## gas-phase reaction RuO4 + Si(NH2)(OSiH3)3 → RuO3(NHSi(OSiH3)3)(OH), second reactant: a molecular model of an amino group on oxide; surface modeled: silicon oxynitride
transition-state theory with Eckart tunneling on ωB97M-V//ωB97X-D3(BJ) results
remark: not checked against measurements; spin-contaminated; part of the path wasn't followed, so the barrier may be higher
log10 of the fraction of collisions leading to reaction at 100 °C (high-pressure limit): -23.9
log10 of the fraction of collisions leading to reaction at 200 °C (high-pressure limit): -20.2
log10 of the fraction of collisions leading to reaction at 300 °C (high-pressure limit): -17.8
log10 of the fraction of collisions leading to reaction at 400 °C (high-pressure limit): -16.0

## Si(100)-(2×1):F with one F on each dimer atom, etch step F2(g) → F (on a further Si) + F (on the site's own Si and its neighbour Si), with the surface's Si-Si parted (the first reaction of F2 near the Si-O back bond of (*O)(*Si)(*SiF)SiF; O inserted in one of its back bonds), in-plane supercell area: 1.18 nm2
r²SCAN+rVV10 results
ZPE correction to the activation energy from the adsorbed state: -0.01 eV
change in zero-point energy from the separated reactants to the transition state: 0.01 eV
ZPVE correction to the adsorption energy before reaction: 0.02 eV
difference in zero-point vibrational energy between the product and the separated reactants: 0.06 eV

## the aqueous cleavage of the Zr-O bond of Zr(OH)3-OZr(OH)3 (a cluster model of ZrO2) by HCl, 3 further explicit waters, etchant at 1 mol/L, its parts already together, a path on which the metal first binds the new group
ωB97M-V/C-PCM//B3LYP-D4 results
remark: this method missed its lab check; includes the metal's uptake of water; the metal may hold too few waters; forms with a further bridge, which can be much lower, were left out
Gibbs energy change ΔG for forming the prereaction complex from the separated reactants at 25 °C: -138.1 kJ mol⁻¹
Gibbs energy of activation Δ‡G for TS1 measured from the isolated reactants (formation of the Zr-Cl bond, 25 °C): -121.5 kJ mol⁻¹
ΔG of the intermediate vs. separated reactants (bond intact, new ligand other than H2O on the metal, 25 °C): -171.7 kJ mol⁻¹
free energy of the second transition state (Zr–O bond breaking) relative to the isolated reactants at 25 °C: -115.9 kJ mol⁻¹
ΔG_PC relative to isolated reactants (T = 25 °C): -128.4 kJ mol⁻¹

## C [Fd-3m], S on C's site, charge +2, no free-carrier scattering
HSE06 (partly with r²SCAN force constants) + T-matrix and Boltzmann transport results
remark: the same calculation in r2SCAN missed its lab check on dopants that give free carriers; from a small supercell, whose images affect the defect strongly
phononic thermal conductivity at 300 K with 1 × 10¹⁷ defects per cubic centimeter: 2610 W/m·K
κ_lat(300 K) at a defect concentration of 1×10¹⁸ cm⁻³: 2520 W/m·K
phononic thermal conductivity at 300 K with 1 × 10¹⁹ defects per cubic centimetre: 2020 W/m·K
phononic thermal conductivity at 300 K with 1 × 10²⁰ defects per cubic centimeter: 1090 W/m·K
κ_L at 300 K with 1 × 10²¹ defects/cm³: 455 W/m·K

## bond scission of adsorbed CH3CNHCH that gives CH3CNCH* and H* on iridium (111)
rev-vdW-DF2 results
remark: not checked against measurements
reaction energy at infinite separation of the adsorbed species: 0.63 eV

## aqueous half-reaction [MoO2(H2O)4]²⁺ + e⁻ ⇌ [MoO(OH)2(H2O)3]⁺
ωB97M-V/C-PCM//B3LYP-D4 with no outer waters and a literature proton hydration energy results
remark: the same calculation in ωB97M-V/SMD missed its lab check
standard redox potential (vs. SHE): 1.61 V

## beta-Si3N4, Ta at the Si position (Ta_Si), total spin moment of 1 μB in the -2 charge state and 0 μB in the -3 charge state
HSE06 hybrid DFT results
(2-/3-) triple acceptor level above the valence band: 5.39 eV
(2-/3-) triple acceptor level below the conduction band: 0.37 eV

## the transition state of the gas-phase silylation TiCl4 + SiH2Cl2 → Ti(SiHCl2)Cl3 + HCl, singlet path
ωB97X-D3(BJ) results
Ti-Cl distance (breaking bond): 2.48 angstrom
MBO of the breaking Ti–Cl bond: 0.61
H-Si distance (breaking bond): 1.98 angstrom
MBO of the breaking H–Si bond: 0.14
Ti-Si distance (forming bond): 2.67 angstrom
Mayer bond order (MBO) of the Ti–Si bond being formed: 0.72

## hydroxylated bixbyite In2O3(111), with 3.4 bridging OH per nm², band of the In-O stretch of OH bonded to Hf and In (mixed with the skeletal bend at Hf bonded to three Cl and two O; skeletal bend at OH bonded to three In; one mode per cell) at the reacting site after the step O-H* + HfCl4 → O-HfCl3* + HCl, 1.8 nm² cell
DFT (PBEsol) results
remark: the product may have lower forms
avg. bond length (stretching bonds): 2.180 angstrom

## gas-phase dissociative ionization e⁻ + Pt(MeCp) → Pt + MeCp⁺ + 2 e⁻
PBE0-D3(BJ)//ωB97X-D3(BJ) results
remark: not checked against measurements; a ground state's spin is unsure
thermochemical threshold at 0 K: 10.53 eV

## reactant complex of the gas-phase abstraction TiCpCl3 + SiH3 → TiCpCl2 + SiH3Cl, doublet spin state
ωB97X-D3(BJ) results
ΔS(298 K, 1 bar) relative to separated reactants: -130.3 J/(mol K)
q_Hirshfeld (first reactant fragment): 0.05 e
spin density summed over the first reactant's atoms: 0.06

## cubic Ni [Fm-3m], Cd solute atom at the (100) surface, Cd adatom at the step of unreconstructed vicinal (9 -1 1), 11.0 Å wide terraces, one Cd every 7.3 Å along the [011] step direction
DFT (PBEsol) results
magnetic moment on the Cd atom: 0.0 Bohr magnetons

## gaseous SiMe3(StBu), name: (tert-butanethiolato)trimethylsilane
ωB97M-V//ωB97X-D3(BJ) results
remark: not checked against measurements; spin-contaminated
vertical photodetachment energy of the anion (loosely associated fragments): 3.06 eV

## the gas-phase dissociative ionization e⁻ + HfCl2(NH2) → HfCl2⁺ + NH2 + 2 e⁻
ωB97M-V//ωB97X-D3(BJ) results
remark: not checked against measurements
thermochemical threshold at 0 K: 12.08 eV

## the gas-phase dissociative electron attachment e⁻ + Al(CF3)Cl2 → AlCl2⁻ + CF3
ωB97M-V//ωB97X-D3(BJ) results
remark: not checked against measurements
thermochemical threshold at 0 K: 0.96 eV

## orthorhombic Li2PtH2 [Immm], r²SCAN geometry, a < b < c setting
LAK results
G/A (ballistic) across (111): 0.351 ×10¹⁵ S/m²